Calculated properties

Crystal  Case  Theory  Remark  Result
Ni(111) whose terrace holds 1.2 Cl atoms per nm²  etch step *Ni + *Cl → NiCl(g) (the Ni is an adatom, and takes Cl from the terrace), 0.83 nm² supercell  rev-vdW-DF2//r2SCAN+rVV10  not checked against measurements; its electronic state is in doubt; the open-shell product is less sure  ΔE_rxn including desorption of the products 3.35 eV; desorption energy of the product molecule 3.27 eV; desorption energy of the gaseous product relative to its most stable adsorbed state found 3.41 eV
single Ni interstitial in H-free a-SiOC containing 9% C  in charge state +1, E_F = (E_VBM + E_CBM)/2, averaged over the most favourable site per cell  DD-PBE0 on r2SCAN geometries  not checked against measurements; the glass is a bond-switching model  solution energy (atomic Ni reference) -1.84 eV